DFT results

r2SCAN+U run on Mo2Mg4O9 [C2/c] finished: average QTAIM charge of Mg = 1.76 e, average QTAIM charge of Mo = 2.64 e, average QTAIM charge of O = -1.37 e
r2SCAN+rVV10 run on UGeTe4 [Cmc21] finished: average QTAIM charge of U = 1.66 e, average QTAIM charge of Ge = 0.24 e, average QTAIM charge of Te = -0.47 e
r2SCAN meta-GGA run on Pd8MnTe2 [C2/m] finished: average QTAIM charge of Mn = 0.97 e, average QTAIM charge of Pd = -0.20 e, average QTAIM charge of Te = 0.31 e
r2SCAN meta-GGA run on ZnTiHf4 [P4/mmm] finished: average QTAIM charge of Hf = 0.24 e, average QTAIM charge of Ti = 0.18 e, average QTAIM charge of Zn = -1.14 e